## (110) orthorhombic Al2Cu3Ca surface [Cmmm]
the study of adsorption in HSE06 (starting from r²SCAN's structures) results
HSE06 adsorption energy of NH: -0.73 eV
HSE06 adsorption energy of NH2: -0.78 eV
HSE06-calculated ΔΔE_ads(NH − NH2): 0.05 eV